We ran PBEsol on FeB(001) surface (Pnma) (4.0 Å film) and found that its net magnetization is 0.99 μB/atom.
We ran PBE on Fe2CoNi3(100) surface (C2) (4.1 Å film) and found that its net magnetization is 1.60 μB/atom.
When the (11-20) surface of CoCu (P-6m2) (4.9 Å film) is calculated with PBE, the net magnetization is 0.86 μB/atom.
We ran LDA on the (100) surface of CoPdGe (P4/nmm) (8.9 Å film) and found that its net magnetization is 0.19 μB/atom.
When GdScSi2(110) surface (Amm2) (8.4 Å film) is calculated with r2SCAN, the net magnetization is 1.87 μB/atom.
We ran vdW-DF-cx on NiPt(11-20) surface (P-6m2) (6.7 Å film) and found that its net magnetization is 0.50 μB/atom.
When MnAsO4 (Cmcm) is calculated with PBE, the net magnetization is 0.67 μB/atom.
When hcp Ni(10-10) surface (10.6 Å film) is calculated with PBEsol, the net magnetization is 0.65 μB/atom.
We ran PBE on L12 Fe3Pd(111) surface (6.5 Å film) and found that its net magnetization is 2.27 μB/atom.
When a (100) slab of IrCo2Ni (about 10 Å thick ({100} on the underlying tetragonal axes), with Rh for the outermost Co) is calculated with RPBE, the net magnetization is 1.10 μB/atom.
We ran PW91 on the (110) surface of MnCoNi2B2 (Fmm2) (7.2 Å film) and found that its net magnetization is 0.63 μB/atom.
We ran PBE on the (110) surface of Co2Cu (I4/mmm) (9.0 Å film) and found that its net magnetization is 1.14 μB/atom.
We ran PBEsol on GdLaO3 (P3m1) and found that its net magnetization is 1.40 μB/atom.
When CoNiIn2(110) surface (P4/mmm) (6.5 Å film) is calculated with LDA (remark: doubtful), the net magnetization is 0.03 μB/atom.
We ran PBEsol on 2H-BaMnO3(11-20) surface (P63/mmc) (11.5 Å film) (remark: not the ground state) and found that its net magnetization is 0.58 μB/atom.
When Ti3VO8 (C2/m) is calculated with HSE06+D3(BJ)-ATM, the net magnetization is 0.08 μB/atom.